First-principles data

formula, symmetry, theory, remark, net magnetic moment μ [Bohr magnetons per atom]
Re2RhPt8, C2/m, BEEF-vdW, -, 0.00
K24Ag7RhF48, P-1, DFT-r2SCAN, the magnetic order is undecided, 0.13
YCr(BO3)2, R-3, r²SCAN+U, the magnetic order is undecided, 0.30
Cd16MnSi15N32, P1, DFT-r2SCAN, the magnetic order is undecided, 0.05
Sr2ZnP2, Ibam, DFT-r2SCAN, -, 0.00
MnCo5Ga2, P4/mmm, DFT-r2SCAN, -, 1.28
Zr6FeTe2, P-62m, DFT-r2SCAN, the magnetic order is undecided, 0.15
Y7Pt3, P63mc, DFT-r2SCAN, -, 0.25
BiInO2, P6_3/mmc, DFT-HSE06, -, 0.00
BiIn24As7O56, C2, DFT-r2SCAN, -, 0.00
Nb2OsB2, P4/mnc, DFT-r2SCAN, -, 0.00
SmLu3, P63/mmc, DFT-r2SCAN, 4f moments left out; the magnetic order is undecided, 0.54
inverse trirutile V2WO6, -, DFT-r2SCAN, -, 0.00
HfTi2C2, R-3m, DFT-PBEsol, -, 0.00
HoY3, P6_3/mmc, DFT-r2SCAN, 4f moments left out, 0.67
Nd3IrSi2, Pnma, DFT-r2SCAN, 4f moments left out, 0.00